Task: estimate the r²SCAN result for Sr₂ZnP₂ in I4/mmm, #139.
Answer: enthalpy of formation -1.04 eV per atom

Q: What does r²SCAN give for LiAlSi₃O₈ in P1̄, #2?
A: The enthalpy of formation is -3.01 eV per atom.

Task: estimate the r²SCAN result for Sc₄GeTe₂ in I4̄2d, #122.
Answer: enthalpy of formation -1.02 eV per atom

Q: What does r2SCAN+U give for Pb₃Mn₃(TeO₆)(PO₄)₂ in P321, #150?
A: The enthalpy of formation is -2.00 eV per atom.

Q: What does r²SCAN give for W₅Mn₄Ru in P4/mmm, #123?
A: The enthalpy of formation is 0.26 eV per atom.

Task: estimate the r²SCAN result for LaMn₆Ge₆ in Cmmm, #65.
Answer: enthalpy of formation -0.24 eV per atom

Q: What does r²SCAN give for Li2MgH4 in Pbam?
A: The enthalpy of formation is -0.36 eV per atom.

Task: estimate the r2SCAN+rVV10 result for magnesium thiochromite in Fd3̄m, #227.
Answer: enthalpy of formation -1.25 eV per atom

Q: What does r²SCAN give for SrZr(BO₃)₂ in R3̄, #148?
A: The enthalpy of formation is -3.17 eV per atom.

Q: What does r²SCAN give for MgPuO₄ in Cmmm, #65?
A: The enthalpy of formation is -2.77 eV per atom.

Task: estimate the HSEsol result for La₃Cu₃Bi₄ in I4̄3d, #220.
Answer: enthalpy of formation -0.85 eV per atom

Task: estimate the r²SCAN result for Tc₃Ru in P6₃/mmc, #194.
Answer: enthalpy of formation -0.05 eV per atom

Q: What does r²SCAN give for AgAsO3 in C2/m?
A: The enthalpy of formation is -0.98 eV per atom.

Task: estimate the r²SCAN result for TiPd₂ in I4/mmm, #139.
Answer: enthalpy of formation -0.65 eV per atom

Task: estimate the r²SCAN result for La₃Mn₄Sn₄ in Immm, #71.
Answer: enthalpy of formation -0.56 eV per atom

Task: estimate the r2SCAN+rVV10 result for F in Cmce.
Answer: enthalpy of formation -0.09 eV per atom